1. Ba2SrIrO6 (Fm-3m): PBEsol (remark: not the ground state) lattice constant a 8.548 Å, density 6.917 g/cm³, mean distance to the nearest neighbour 2.190 Å
2. Sn<sub>3</sub>PtSe<sub>8</sub> (C2/m, monoclinic), under biaxial strain of +0.5% in the (001) plane: rev-vdW-DF2 lattice constant a 11.83 Å, lattice constant b 7.707 Å, lattice constant c 6.633 Å, density 6.496 g/cm³, mean distance to the nearest neighbour 2.620 Å, shortest distance from Pt to its first shell of neighbours 2.539 Å
3. PtMoTe4 (P-6m2), +2% biaxial strain in the (0001) plane: rev-vdW-DF2 lattice constant a 3.721 Å, lattice constant c 13.01 Å, density 8.531 g/cm³, mean distance to the nearest neighbour 2.742 Å, shortest distance from Pt to its first shell of neighbours 2.715 Å, longest distance from Pt to its first shell of neighbours 2.715 Å
4. anti-NiAs-type NbN: PBE lattice constant a 2.982 Å, lattice constant c 5.563 Å, density 8.286 g/cm³, mean distance to the nearest neighbour 2.213 Å [experiment: a = 2.968, c = 5.549 Å (δ', anti-NiAs type, 298 K); NbN (fcc, Fm-3m): density = 8.4 g/cm³ (298 K)]